| Crystal | Symmetry | Case | Theory | Remark | p-projected spin magnetization within the atom's PAW sphere [electrons] |
|---|---|---|---|---|---|
| α-quartz silica | P3_221 | F(i)-P(Si), charge +1, spin 1/2, about C1 symmetry, nucleus: O with 2 Si at 1.60 to 1.63 Å, 2.41 Å from the atom with the most spin | HSE06 hybrid DFT | HSE06, which gave the structure, may spread the hole too far | 0.013 |